Simulation summary

At the TPSS level, Hf₂TiTaS₂Te₅Se (space group Pm) (remark: doubtful: it includes the strain energy of another functional's geometry) shows an energy relative to the composition-weighted average of Hf₃TaS₂Te₅Se and Ti₃TaS₂Te₅Se in their Pm forms of -6.095 meV atom⁻¹.